{"compound": "4H-carborundum", "system": "Cd dopant on a Si site, 4H polytype, charge +1, spin 3/2, on the hexagonal site of Si, about C3v symmetry, nucleus: Si with 4 C at 1.86 to 1.88 Å, 1.86 Å from the atom with the most spin, mean of 3 alike, the higher in isotropic coupling's size of 2 such", "method": "HSE06", "integrated spin magnetization in the atom's Voronoi volume [electrons]": 0.007, "N_s↑ − N_s↓ in the atom's PAW sphere [electrons]": -0.003, "l = 1 component of the spin population in the atom's PAW sphere [electrons]": -0.004, "d contribution to the site's PAW-sphere spin magnetisation [electrons]": 0.009}
{"compound": "m-hafnium dioxide", "system": "Ba–Li defect pair (Ba_Hf–Li_i), charge 0, spin 1/2, about C1 symmetry, nucleus: Hf with 7 O at 1.96 to 2.30 Å, 2.3 Å from the atom with the most spin", "method": "DD-PBE0 on HSE06 geometries", "remark": "this charge is never the stable one", "integrated spin magnetization in the atom's Voronoi volume [electrons]": -0.012}